HSE06-D3(BJ)//r2SCAN+rVV10 predicts that the reaction O-Ni(EtCp)* + H2O → O-Ni(OH)* + EtCpH (co-reactant's ligand exchange; following O-H* + Ni(EtCp)2 → O-Ni(EtCp)* + EtCpH; the grafted Ni is bonded to one O and one OH of the surface) on α-cristobalite SiO$_{2}$(101) terminated by 4.9 non-geminal single silanol groups per nm² (1.63 nm² supercell) (remark: not checked against measurements) has an adsorption energy before reaction, E(adsorbed) − E(separated) of -0.79 eV, a reaction energy after desorption of the gaseous product, relative to the separated reactants of 0.83 eV, an energy of the adsorbed products relative to the separated reactants, before desorption of 0.05 eV and a desorption energy of the volatile product of 0.78 eV.

RPBE predicts that interstitial Cu at the Σ3 (112)[1-10] symmetric tilt grain boundary in rock-salt TiN (A = 0.88 nm² per solute) (remark: not checked against measurements) has a free-surface minus interface segregation energy per solute atom (Rice-Wang, negative = embrittling), with the most stable site on either fracture surface of -1.07 eV.

r2SCAN+rVV10//rev-vdW-DF2 gives the loss of one H atom from adsorbed CH$_{3}$OH to the Ru(0001) surface, leaving CH$_{3}$O* and H*, at a CH$_{3}$ precoverage of 5.9 per nm² (supercell area of 1.02 nm²) (remark: the same calculation in rev-vdW-DF2 missed its lab check on clean surfaces' barriers; any barrier to entering the layer is left out) an apparent activation barrier, referenced to the gas-phase reactant of 0.06 eV.

HSE06 on r2SCAN geometries gives an In atom (with a share of the trapped electrons; neighbours O at 2.15, 2.17, 2.19 and 2.33 Å; nearest metal In at 2.78 Å; 1.99 Å from the defect) at an O vacancy holding one H (charge -1; as H on metal; the missing O was bonded to 2 In and 1 Zn; nearest metals In at 1.4 Å, In at 2.0 Å, Zn at 3.1 Å, Zn at 3.2 Å and In at 3.7 Å) in amorphous indium zinc oxide with an atomic In:Zn ratio of 2:1 (remark: such values missed their lab check, which had only other elements; a learned potential made the glass; metals trap two of the electrons, and in HSE06 such forms are almost never as stable as charge +1; includes a lasting rearrangement of the glass) a ¹¹⁵In NMR quadrupolar coupling parameter C_Q of -324 MHz and a quadrupolar asymmetry parameter η$_{Q}$ of 0.48.